formula & space group & system & theory & remark & result \\
\hline
gas-phase reaction of Zr(N(CH$_3$)$_2$)4 with HCl to form Zr(N(CH$_3$)$_2$)3Cl and HN(CH$_3$)$_2$ & - & - & collision theory for hard spheres 5 Å across & not checked against measurements; no saddle was found, and the real rate may be far lower & common logarithm of an upper bound on the second-order rate coefficient in cm³ molecule⁻¹ s⁻¹ at 100 °C in the infinite-pressure limit -9.4; common logarithm of an upper bound on the second-order rate coefficient in cm³ molecule⁻¹ s⁻¹ at 200 °C in the infinite-pressure limit -9.4; common logarithm of an upper bound on the second-order rate coefficient in cm³ molecule⁻¹ s⁻¹ at 300 °C in the infinite-pressure limit -9.3; common logarithm of an upper bound on the second-order rate coefficient in cm³ molecule⁻¹ s⁻¹ at 400 °C in the infinite-pressure limit -9.3 \\
ligand-dissociation step Ru(cyclo[CH$_2$CHCHCHCHCH])(CO)$_3$* ⟶ Ru(CO)$_3$* + cyclo[CH$_2$CHCHCHCHCH]* at the Ru(10-11) surface & - & - & r2SCAN+rVV10//rev-vdW-DF2 & this method puts whole depositions too far uphill; an adsorbate's ring lies on the surface, and has nearly left its metal; a ligand is bound by another atom than usual & energy of reaction with all species adsorbed separately -0.20 eV \\
Zn_4 cluster on monolayer MoS$_2$ & - & no chemical reaction with the support & RPA@PBEsol//r2SCAN+rVV10 & not checked against measurements; its convergence wasn't tested & energy change on going from the flat-lying to the heaped or upright form -0.04 eV \\
clean rutile SnO$_2$(110) & - & ordered monolayer of the thiol C11H24OS (R-SH → RS* + H*, R = 11-hydroxyundecyl, H* on a surface anion), molecular coverage 4.66 nm⁻², 2 per periodic cell & rev-vdW-DF2 & sensitive to the slab's thickness & number of gauche torsions along the tails, N$_g$ 0 per cell; average number of bonds anchoring the adsorbate to the surface 1 per molecule; average adsorbate–substrate bond length d(S–Sn) 2.54 Å \\
a-InGaO (In:Ga = 1:1) & - & O atom (neighbours Ga at 1.84 Å (which has 4 O), Ga at 1.84 Å (4 O), In at 2.16 Å (6 O); 3.86 Å from the defect) at an O vacancy (charge 0; the missing O was bonded to 1 In and 2 Ga; nearest metals Ga at 1.4 Å, In at 1.9 Å, Ga at 2.2 Å, In at 3.6 Å and Ga at 3.7 Å) & LAK with a full core hole on r2SCAN geometries & such values missed their lab check; a learned potential made the glass & shift in the O K-edge absorption threshold with respect to the same atom without the defect 0.43 eV; shift in the center of gravity of the O K-edge absorption relative to the same atom without the defect 0.12 eV \\
*Al(CH3)2Cl + *RuCl2(CO)3 → *Al(CH3)2Cl2 + *RuCl(CO)3 on the mixed Al/Ru-terminated RuAl(110) surface & - & - & harmonic transition-state theory on rev-vdW-DF2 & this method missed its lab check on barriers; a lower minimum lies just before the saddle; only an estimate, as no saddle converged; further bonds break past the saddle & log10(k$_f$/s⁻¹) at 200 °C, per site at unit coverages 13.0; log10(k$_f$/s⁻¹) at 300 °C, per site at unit coverages 13.1; log10(k$_f$/s⁻¹) at 400 °C, per site at unit coverages 13.1 \\
reaction Rh(Me-amd)(CO)2* → Rh(CO)2* + Me-amd* on Rh(111) precovered with 1.9 Me-amd per nm² & - & 1.57 nm² cell, Me-amd: N,N'-dimethylacetamidinate & harmonic transition-state theory on r2SCAN+rVV10//rev-vdW-DF2 & the same calculation in rev-vdW-DF2 missed its lab check on clean surfaces' barriers; the saddle has no imaginary mode on a rigid slab; the saddle is mainly another motion than the bond's breaking; the slab's lower magnetic state isn't used; may be too fast, as any rise to the separated fragments isn't counted & log10(k$_f$/s⁻¹) at 200 °C 11.4; log10(k$_f$/s⁻¹) at 300 °C 11.6; log10(k$_f$/s⁻¹) at 400 °C 11.8; log10 of the unblocked reaction probability per gas-surface encounter at 300 °C (no blocking by the layer) 0.0 \\
fluorite calcium fluoride & - & Ca monovacancy, total magnetic moment 1 μB for q = +1 and 0 μB for q = 0 & DD-r2SCAN & one vibration describes it poorly; such barriers missed their lab check, and real ones can be far lower & Marcus barrier for valence-band hole capture by the 0 charge state 0.00 eV \\
a-InGaZnO (In:Ga:Zn = 4:1:1) & - & O atom (bonded to 5 In; 3.00 Å from the defect) at an O vacancy (charge 0; the missing O was bonded to 3 In and 2 Zn; nearest metals In at 1.5 Å, In at 2.3 Å, In at 2.4 Å, Zn at 2.4 Å and Zn at 2.5 Å) & HSE06 on r2SCAN geometries & such values missed their lab check; a learned potential made the glass & NQCC C_Q for ¹⁷O 0.94 MHz \\
gas-phase dissociative ionization e⁻ + La(NH2)(OEt)2 → La(NH2)(OEt)⁺ + OEt + 2 e⁻ & - & - & r2SCAN-D4//ωB97X-D3(BJ) & not checked against measurements; a structure keeps a stray imaginary mode & 0 K thermochemical limit for the reaction 9.15 eV \\
initially unpassivated niobium (110) surface with oxygen adsorbed to an areal density of 9.8 atoms/nm² & - & removal of one surface atom as NbO2(g), simulation cell with a 0.92 nm² cross-section parallel to the surface & RPBE//r2SCAN+rVV10 & not checked against measurements; an upper bound & lowest-energy removal cost among the sites examined, any ligands taken off the surface 5.49 eV \\
atomic C on the Al-terminated NiAl(100) surface & - & 1.5 C atoms/nm², most stable site & BEEF-vdW on rescaled rev-vdW-DF2 geometries & the same calculation in rev-vdW-DF2 missed its lab check on pure metals; the clean slab may be magnetic & energy of adsorption per C atom from CH$_4$ gas, releasing 2 H$_2$ to the gas phase (negative for an exothermic reaction) 1.18 eV \\
α-alumina & - & Ca at the Al position paired with C at the O position, q = -1, S = 1, approximate C1 symmetry & HSE06 & - & total spin population on the Al atoms 0.13 electrons; total spin population on the C atoms 1.50 electrons; total spin population on the Ca atoms 0.06 electrons; total spin population on the O atoms 0.31 electrons \\
InGaZnO4 (R3m) with Br on 2.78% of the O sites (1.4×10²¹ cm⁻³) & - & crystal with Ga and Zn in separate layers, periodic array of neutral dopants, site beside 1 Ga and 3 Zn, at the undoped r2SCAN lattice, site symmetry m, no spin-orbit coupling & LAK on r2SCAN geometries & not checked against measurements & host-core-aligned shift of the valence band maximum (VBM) with doping -0.173 eV; band-unfolding weight of the VBM state 83 %; projection of the VBM state onto Br 2.8 %; doping-induced conduction band edge shift (aligned at the host cores) 0.006 eV; retained spectral weight at the conduction band minimum (CBM) 97 %; Br-projected weight of the conduction-band edge 0.8 % \\
a-GaZnO (Ga:Zn = 1:5) & - & Zn atom (bonded to 4 O; 2.59 Å from the defect) at interstitial H (charge +1; as a hydroxyl; nearest metals Zn at 2.4 Å, Ga at 2.5 Å, Zn at 2.6 Å, Zn at 2.6 Å and Zn at 2.8 Å) & HSE06 on r2SCAN geometries & such values missed their lab check; a learned potential made the glass; includes a lasting rearrangement of the glass & electric quadrupole interaction constant C_Q(⁶⁷Zn) -19.4 MHz \\
porous methylated silica glass (SiCOH) containing two CH3 groups per three Si (modeled by Si$_{27}$C$_{18}$O$_{45}$H$_{54}$) & - & reaction Si-CH3 + CH3OH → Si-OCH3 + CH4 of one molecule with one Si-CH3 bond, in the TS for one 1.84 Å bond picked for low TS energy, with 3 O and 1 C on the attacked Si and 3 H and 1 Si on the leaving C, whose other bonds make 110°, 111° and 111° with the reacting bond & r2SCAN+rVV10 & the glass is a bond-switching model & imaginary vibrational frequency with the remaining glass atoms frozen 1083 cm^-1; distance between the attacked Si and the leaving C 2.16 Å; Si···O separation of the attacked centre and the guest molecule's O 1.79 Å; r(O_mol···H_transferred) 1.12 Å; distance between the leaving C and the transferred H 1.50 Å \\
ordered Mg$_{0.25}$Zn$_{0.75}$Se & P-43m, no. 215 & As at the Mg position, ordered phase of the alloy & HSE06 & - & d$_{NN}$(As–Se) at q = +2 2.48 Å; displacement of As from the lattice site in charge state +2 0.01 Å; d$_{NN}$(As–Se) at q = +1 2.58 Å; displacement of As from the lattice site in charge state +1 0.00 Å; d$_{NN}$(As–Se) at q = 0 2.59 Å; displacement of As from the lattice site in charge state 0 0.65 Å \\
2-atom Cu cluster on θ-TaN(0001) with a full layer of NH in the sites of the next N & - & no chemical reaction with the support & RPBE & the same calculation in r2SCAN+rVV10 missed its lab check; an idealized termination & energy change on going from the flat-lying to the heaped or upright form -0.68 eV \\
gaseous YCl3(SMe2) & - & name: trichloro(dimethyl sulfide)yttrium & binary-encounter-Bethe (BEB) theory on G0W0 levels//ωB97X-D3(BJ) & not checked against measurements & σ$_{max}$ (total electron-impact ionization) 24.5 Å²; electron energy at the peak of the ionisation cross section 68 eV \\
perovskite cell of 8 SrZrO$_3$ units with 2 of its zirconium atoms replaced by tin & - & one quasirandom arrangement, vanishing stress tensor, sp. gr. P21/m & r2SCAN+rVV10 & not checked against measurements & average Sr bond length 2.678 Å; d$_{min}$ of Sr bonds 2.494 Å; effective number of neighbours coordinating strontium 8; maximum displacement of strontium atoms from their ideal sites 0.19 Å; average Sn bond length 2.067 Å; d$_{min}$ of Sn bonds 2.060 Å \\
Al$_3$YN$_4$ & Cm, no. 8 & vanadium at the Al position, atomically ordered alloy, substitution at the 2a Wyckoff site, 4 neighbouring N atoms, average site–N distance 1.95 Å & r2SCAN & - & net atomic charge of V from Bader analysis, defect charge state +2 1.99 e; net atomic charge of V from Bader analysis, defect charge state +1 1.85 e; net atomic charge of V from Bader analysis, defect charge state 0 1.65 e; net atomic charge of V from Bader analysis, defect charge state -1 1.34 e \\
low quartz (silica) & - & Cu at an interstitial site paired with C at the O position, ground-state structure at each charge state q & HSEsol & not checked against measurements & (0/-1) charge transition level above the VBM 5.26 eV; rate of change with pressure of E$_T$ − E$_V$ for the (0/-1) level 0 meV/GPa; pressure coefficient of the (0/-1) transition level relative to the conduction band, as depth below the CBM 104 meV/GPa \\
H-Ge(111) surface with each top Ge atom singly terminated & - & etch step (*Ge)SiH2(OH) + H2O(g) → *GeH + SiH2(OH)2(g) (H2O breaking the last Si-Ge back bond), computational cell spanning 1.25 nm² in the surface plane & r2SCAN+rVV10 & this method missed its lab check on barriers & activation energy from the adsorbed state 1.16 eV; ΔE‡ measured from the separated reactants 0.76 eV; E$_a$,rev (from adsorbed products) 1.67 eV \\
W(110)–O(2×1), 0.5 ML, 3-fold hollow & - & etch step *W + *OH + HBr(g) → *W-Br + H2O(g) (HBr turning OH into H2O; once the site has reacted with 1 HBr), simulation cell with a 1.13 nm² cross-section parallel to the surface & rev-vdW-DF2//r2SCAN+rVV10 & not checked against measurements & ΔE$_{ads}$ before reaction (negative if bound) -0.50 eV \\
monoclinic hafnium oxide & P2$_1$/c, no. 14 & Y at the Hf position paired with In at the Hf position, charge -1, spin 1/2, about C1 symmetry, nucleus: In with 7 O at 2.08 to 2.50 Å, part of the defect, 2.5 Å from the atom with the most spin & PBEsol on HSE06 geometries & this charge is never the stable one & C$_Q$(¹¹⁵In) 143 MHz; integrated spin magnetization in the atom's Voronoi volume 0.000 electrons \\
Cu on an Al site at the Al-terminated θ-CuAl$_2$(001)/Ta-terminated WC-type TaN(0001) coincidence interface & - & interface area per antisite atom 1.08 nm², commensurate at 3:15 surface cells, 15° twist, TaN strains 0.1% / -3.7% & r2SCAN & this method missed its lab check; an idealized interface, with no sites tried inside the TaN; the host has moments that may be an artifact; the conductor would break within itself first; the fracture surfaces are metastable & Rice–Wang cohesion change ΔW$_{sep}$ per antisite atom on the CuAl$_2$ fracture surface (negative means embrittling, positive means strengthening) -0.58 eV; change in work of separation normalized by interface area, antisite atom on the CuAl$_2$ fracture surface -0.09 J/m² \\
monoclinic HfO2(010) between TiN(001) electrodes with 7.5 more O per nm² & - & O atom (bonded to 3 Hf at 2.03 to 2.08 Å; 0.2 Å from the defect's centre; 4.2 Å into the monoclinic HfO2(010) from the electrode's outer plane) at an O vacancy (4.1 Å into the monoclinic HfO2(010) from the electrode's outer plane) in a stack & r2SCAN ΔSCF & atoms' shifts narrowly missed their lab check; one small model of the interface; includes a wider rearrangement of the stack; atoms move off their sites; the defect has rebonded away from its first site; a lower structure may be missing & ΔBE (O 1s, same atom, with defect minus without) 0.83 eV \\
cubic boron nitride & - & Si at the B position paired with Si at the B position, ground-state structure at each charge state q & DD-r2SCAN & the pair may not be bound; not checked against measurements & lowest diagonal component of the elastic dipole tensor in its principal axes, for charge state +2 and a Fermi level at the valence band edge (positive if it swells the crystal) 35.1 eV; median eigenvalue of P$_{ij}$ for q = +2 and E$_F$ = E$_v$ (positive = lattice expansion) 35.5 eV; maximum eigenvalue of the elastic dipole tensor P$_{ij}$ for q = +2 and E$_F$ = E$_{VBM}$ (positive = expansive) 35.6 eV \\
titanium interstitial in amorphous Ru$_{72}$B$_{28}$ & - & inserted into the largest voids, then relaxed, average over sites & r2SCAN & a learned potential made the glass & Bader charge of Ti at its equilibrium site 1.49 e; V$_B$(Ti), relaxed site 8.7 Å^3; magnetic moment of Ti at rest 0 μB; nearest-neighbour distance from Ti at its equilibrium position 2.39 Å \\
SiO$_2$ layer on the (110) surface of silicon & - & O atom (bonded to 1 Si at 1.60 Å and 1 P at 1.61 Å with an angle of 146°; bonded to the added P; 2.9 Å into the amorphous SiO2 from the interface) at a Si dangling bond (backed by three O) with P in place of the Si (charge 0; 4.3 Å into the amorphous SiO2 from the interface) in a stack & PBEsol ΔSCF on HSE06 geometries & atoms' shifts narrowly missed their lab check; one small model of the interface & ΔBE (O 1s, same atom, with defect minus without) 0.01 eV; initial-state component of the O 1s CLS vs. the same atom in the defect-free cell 0.24 eV; ΔE$_B$^final(O 1s), screening term only, vs. the same atom without the defect -0.23 eV \\
Ge-Si bond breaking by H2O, with assistance from NH$_3$, in the water-solvated GeH$_3$-SiH$_3$ cluster model of SiGe & - & adduct-free direct pathway, 1 M etchant, 3 added explicit waters & PBE0-D3(BJ)/SMD//B3LYP-D4 & this method missed its lab check; no saddle was found, so a constrained structure stands in for it & Gibbs free energy of the first transition state (Ge–O formation, Ge–Si cleavage and H transfer) relative to the separated reactants at 25 °C 149.4 kJ/mol \\
O vacancy with added NH near the interface of SiO2 on Si0.5Ge0.5(001) strained to Si & - & d$_{int}$ = 0.3 Å (in Si$_{0.5}$Ge$_{0.5}$, from interface #1) & HSE06 & one site in one model; shallow levels aren't counted & q (E$_{VBM}$ ≤ E$_F$ ≤ E$_{CBM}$, Si$_{0.5}$Ge$_{0.5}$) 0.00 e \\